Calculated properties

* w-AlN, native N interstitial complexed with Sc replacing Al, charge +1, spin 1, about Cs symmetry, nucleus: Al with 4 N at 1.86 to 1.94 Å, 4.41 Å from the atom with the most spin: PBEsol on HSE06 geometries (remark: the isotropic part lacks core polarization) ²⁷Al isotropic hyperfine coupling constant 4.08 MHz, axial part b of the aluminum-27 hyperfine interaction (A∥ = A_iso + 2b) 0.65 MHz
* zinc-blende GaAs in F4̄3m, W at an interstitial site, spin-polarized, total moment 3 μB at charge state +3 and 2 μB at charge state +2: HISS (remark: from an extrapolated curve; such barriers missed their lab check, and real ones can be far lower) classical electron capture barrier at charge +3 from the configuration coordinate diagram 2.26 eV